* glassy zirconium silicon oxide (Zr0.83Si0.17O2): r2SCAN+rVV10 (remark: a learned potential made the glass) mean Born effective charge (BEC) on oxygen atoms -2.44 e, mean Born effective charge (BEC) on silicon atoms 3.57 e, mean Born effective charge (BEC) on zirconium atoms 5.16 e
* glassy HfZrYSiOx (Hf:Zr:Y:Si = 54:27:10:9): r2SCAN+rVV10 (remark: a learned potential made the glass) mean Born effective charge (BEC) on hafnium atoms 4.95 e, mean Born effective charge (BEC) on oxygen atoms -2.43 e, mean Born effective charge (BEC) on silicon atoms 3.53 e, mean Born effective charge (BEC) on yttrium atoms 3.99 e, mean Born effective charge (BEC) on zirconium atoms 5.04 e
* glassy YHfZrOx (Y:Hf:Zr = 39:31:30): r2SCAN+rVV10 (remark: a learned potential made the glass) mean Born effective charge (BEC) on hafnium atoms 4.82 e, mean Born effective charge (BEC) on oxygen atoms -2.51 e, mean Born effective charge (BEC) on yttrium atoms 3.87 e, mean Born effective charge (BEC) on zirconium atoms 5.06 e
* glassy TiNbTaOx (Ti:Nb:Ta = 51:35:14): r2SCAN+rVV10 (remark: a learned potential made the glass) mean Born effective charge (BEC) on niobium atoms 6.36 e, mean Born effective charge (BEC) on oxygen atoms -2.61 e, mean Born effective charge (BEC) on tantalum atoms 6.89 e, mean Born effective charge (BEC) on titanium atoms 5.24 e
* glassy TaHfOx (Ta:Hf = 63:37): r2SCAN+rVV10 (remark: a learned potential made the glass) mean Born effective charge (BEC) on hafnium atoms 5.24 e, mean Born effective charge (BEC) on oxygen atoms -2.47 e, mean Born effective charge (BEC) on tantalum atoms 5.98 e
* glassy hafnium tantalum silicon oxide (Ta/(Hf+Ta+Si) = 0.09, Si/(Hf+Ta+Si) = 0.06): r2SCAN+rVV10 (remark: a learned potential made the glass) mean Born effective charge (BEC) on hafnium atoms 5.04 e, mean Born effective charge (BEC) on oxygen atoms -2.47 e, mean Born effective charge (BEC) on silicon atoms 3.56 e, mean Born effective charge (BEC) on tantalum atoms 6.06 e
* glassy CaSiAlOx (Ca:Si:Al = 40:38:22): r2SCAN+rVV10 (remark: a learned potential made the glass) mean Born effective charge (BEC) on aluminum atoms 2.61 e, mean Born effective charge (BEC) on calcium atoms 2.35 e, mean Born effective charge (BEC) on oxygen atoms -1.78 e, mean Born effective charge (BEC) on silicon atoms 3.01 e
* glassy ZrHfLaSiOx (Zr:Hf:La:Si = 56:23:13:8): r2SCAN+rVV10 (remark: a learned potential made the glass) mean Born effective charge (BEC) on hafnium atoms 4.93 e, mean Born effective charge (BEC) on lanthanum atoms 4.35 e, mean Born effective charge (BEC) on oxygen atoms -2.49 e, mean Born effective charge (BEC) on silicon atoms 3.49 e, mean Born effective charge (BEC) on zirconium atoms 5.08 e
* amorphous Si50La39Zr11 oxynitride with 20% N: r2SCAN+rVV10 (remark: a learned potential made the glass) mean Born effective charge (BEC) on lanthanum atoms 4.08 e, mean Born effective charge (BEC) on nitrogen atoms -2.51 e, mean Born effective charge (BEC) on oxygen atoms -2.17 e, mean Born effective charge (BEC) on silicon atoms 3.20 e, mean Born effective charge (BEC) on zirconium atoms 4.49 e
* glassy Hf-Al-Si-Zr-O-N (cation ratio Hf:Al:Si:Zr = 76:14:5:5, N/(N+O) = 0.33): r2SCAN+rVV10 (remark: a learned potential made the glass) mean Born effective charge (BEC) on aluminum atoms 3.09 e, mean Born effective charge (BEC) on hafnium atoms 4.86 e, mean Born effective charge (BEC) on nitrogen atoms -3.12 e, mean Born effective charge (BEC) on oxygen atoms -2.57 e, mean Born effective charge (BEC) on silicon atoms 3.62 e, mean Born effective charge (BEC) on zirconium atoms 4.94 e
* glassy Zr-Al-Hf-Y-O-N (cation ratio Zr:Al:Hf:Y = 47:31:11:11, N/(N+O) = 0.45): r2SCAN+rVV10 (remark: a learned potential made the glass) mean Born effective charge (BEC) on aluminum atoms 2.85 e, mean Born effective charge (BEC) on hafnium atoms 4.71 e, mean Born effective charge (BEC) on nitrogen atoms -3.10 e, mean Born effective charge (BEC) on oxygen atoms -2.54 e, mean Born effective charge (BEC) on yttrium atoms 3.90 e, mean Born effective charge (BEC) on zirconium atoms 4.79 e
* amorphous Ti48Zr29Si23 oxide: r2SCAN+rVV10 (remark: a learned potential made the glass) mean Born effective charge (BEC) on oxygen atoms -2.32 e, mean Born effective charge (BEC) on silicon atoms 3.80 e, mean Born effective charge (BEC) on titanium atoms 4.71 e, mean Born effective charge (BEC) on zirconium atoms 5.24 e
* glassy GeTe (atomic ratio Ge:Te = 20:80): r2SCAN+rVV10 (remark: a learned potential made the glass) mean Born effective charge (BEC) on germanium atoms 2.12 e, mean Born effective charge (BEC) on tellurium atoms -0.53 e